Within PBE, Mo2Ni6Ge3 (Pmmn) is found to have a net magnetization of 0.0 μB/atom.
rhombohedral ordered In0.4Al0.6As (R3m, No. 160) was studied in LDA, where its theoretical direct gap Eg,dir equals 0.571 eV.
Within HSE06@PBE, rhombohedral ordered AlP0.5Sb0.5 (R3m, No. 160) is found to have a theoretical bandgap of 1.0 eV.
rhombohedral ordered GaP0.5Sb0.5 (R3m, No. 160) (-3% biaxial strain in the (0001) plane) was studied in PBEsol, where its volume per atom equals 23 Å³ per atom.
LiAgTa2O6 (R3) (-2% biaxial strain in the (0001) plane) was studied in PBE, where its volume per atom equals 12 Å³ per atom.
Within LAK, monoclinic LuGa2AlO6 (Cm, No. 8) (remark: doubtful) is found to have a reciprocal of the direction-averaged inverse hole effective mass of 2.946 m0.
When unstrained PbTiO3 (P4mm) is measured, the Young's modulus is 81 GPa (298 K). When unstrained PbTiO3 (cubic paraelectric, Pm-3m) is measured, the C11 is 234 GPa (783 K) and the C44 is 62 GPa (783 K). When unstrained PbTiO3 (perovskite, P4mm) is measured, the Poisson's ratio is 0.2 (ceramic, approximate). Within PET-MAD-S 1.6 (machine-learned potential), cubic PbTiO3 (Pm-3m, No. 221) (on the lattice of BaTiO3) is found to have an isotropic shear modulus μ (Hill approximation) of 83.27 GPa, a polycrystalline Young's modulus (Hill) of 211.6 GPa, a C11 of 246.0 GPa, a C12 of 107.3 GPa, a C44 of 94.08 GPa and a Poisson's ratio (Voigt–Reuss–Hill average) of 0.270.
PtPdSi2 (Pmn21) (-1.5% uniaxial strain along [100]) was studied in SCAN, where its mean density of states in a window of roughly ±0.2 eV centred on EF equals 0.264 states/eV per atom.
tetragonal PbCaV2O6 (P4/mmm, No. 123) was studied in PBE (remark: doubtful), where its net magnetization equals 0.1 μB/atom.
Within PBE, AgNiSn2 (P-3m1) is found to have a unit cell dimension a of 4.149 Å, a cell length c of 5.486 Å, a density ρ of 8.202 g/cc and an average nearest-neighbor distance ⟨dNN⟩ of 2.666 Å.
A 2D sheet of Mo3S4Se2 was studied in Stillinger-Weber (force field) (remark: without LO-TO splitting), where its highest-frequency Γ mode without LO–TO splitting equals 496 cm-1.
Within PBEsol, monoclinic Ni3Ag2CuSn2 (Pm, No. 6) (+1% biaxial strain in the (010) plane) is found to have a mean density of states in a window of roughly ±0.2 eV centred on EF of 0.484 states/eV per atom, a ΔE vs. the undeformed cell of 1.588 meV/atom and a mean in-plane normal stress in the tension-positive convention of 1.846 GPa.
A sheet of CdBr2 was studied in PBEsol, where its formation energy equals -1.0 eV per atom.
Within revPBE, Mg3Hf2O7 (Cmc21) (remark: doubtful: it includes the strain energy of another functional's geometry) is found to have a formation energy of -2.8 eV per atom.
baddeleyite-type HfO2 (-1.5% uniaxial strain along [100]) was studied in PBE (remark: doubtful), where its shortest bond length from O to its first coordination sphere equals 2.056 Å.
CdSn3O4 (P4mm) was studied in PBEsol, where its average electron effective mass equals 0.89 m0.
B20 NiSi (P213, No. 198) was studied in rSCAN, where its mean density of states in a window of roughly ±0.2 eV centred on EF equals 0.320 states/eV per atom.
Experimentally, InS (β, orthorhombic, Pnnm) has a band gap of 2.07 eV (indirect). InS (P-6m2) was studied in PBE+D3(BJ), where its theoretical bandgap equals 0.7 eV.
Within PET-OMAD-S (machine-learned potential), BiSbSe3 (Cc) (-1% biaxial strain in the (100) plane) (remark: doubtful: it relaxed to a cell whose proportions differ from the given one's by over 8%) is found to have a volume per atom of 27 Å³ per atom.
trigonal Ti3Ta2 (P3m1, No. 156) was studied in EAM (force field), where its C11 equals -77.46 GPa, its C12 equals 338.7 GPa, its C13 equals 66.01 GPa, its C33 equals 207.0 GPa and its C44 equals 2.49 GPa.
Within PBEsol, hexagonal HfW2MoN4 (P-6m2, No. 187) is found to have a mean density of states in a window of roughly ±0.2 eV centred on EF of 0.387 states/eV per atom.
Within PBE, triclinic ordered Al0.75In1.25O3 (P1, No. 1) is found to have a formation energy of -2.0 eV per atom.
Measurements on WP (MnP type, Pnma) find a density of 12.06 g/cm³ (direct density measurement). Within PBE, cubic WP (Fm-3m, No. 225) is found to have a density ρ of 11.65 g/cc, an average nearest-neighbor distance ⟨dNN⟩ of 2.483 Å, a unit cell dimension a of 4.966 Å and a minimum nearest-neighbour distance for W of 2.483 Å.
Within revPBE, monoclinic ordered Sn1.5Ge0.5SiN4 (Pm, No. 6) (remark: doubtful: it includes the strain energy of another functional's geometry) is found to have a formation energy of 0.0 eV per atom.
rhombohedral WNbCSi (R3m, No. 160) was studied in SevenNet-l3i5 (machine-learned potential), where its C44 equals 86.20 GPa, its Poisson's ratio (Voigt–Reuss–Hill average) equals 0.343, its longitudinal sound speed in the polycrystalline material equals 5.314 km/s, its transverse sound velocity vt of the polycrystalline aggregate equals 2.597 km/s and its Debye temperature from elastic constants equals 363.4 K.
Within LAK, cubic RbBiO3 (Pm-3m, No. 221) is found to have a theoretical bandgap of 0.0 eV.
B27 TiSi (-1% uniaxial strain along [100]) was studied in PBEsol, where its mean density of states in a window of roughly ±0.2 eV centred on EF equals 0.309 states/eV per atom.
monoclinic Pb3Ge8C (Pm, No. 6) was studied in revTPSS, where its mean density of states in a window of roughly ±0.4 eV centred on EF equals 0.318 states/eV per atom.
Within GFN1-xTB (tight binding), rhombohedral ordered Hf0.2Ti0.8N (R-3m, No. 166) is found to have a compression modulus of 224 GPa.
rhombohedral In (R-3m, No. 166) was studied in optB88-vdW (remark: doubtful: the k-mesh, or the interpolation on it, may be too coarse), where its mean density of states in a window of roughly ±0.2 eV centred on EF equals 0.496 states/eV per atom and its mean Fermi velocity ⟨vF⟩ equals 11.31 10⁵ m/s.
wurtzite Si0.5Ge0.5 (P63mc, No. 186) was studied in HSE03, where its theoretical direct gap Eg,dir equals 0.849 eV.
Within PBEsol, orthorhombic Fe2CoMnNi4 (Pmmm, No. 47) is found to have a density ρ of 8.746 g/cc, an average nearest-neighbor distance ⟨dNN⟩ of 2.441 Å, a unit cell dimension a of 3.439 Å, a b of 3.577 Å, a cell length c of 7.103 Å and a ⟨dNN⟩ (Mn site, 12-fold coordination) of 2.521 Å.